Simulation summary

formula & space group & functional & volume [Å³ per atom] \\
\hline
TaZn$_{2}$Si & P4/mmm, No. 123 & HSE & 15 \\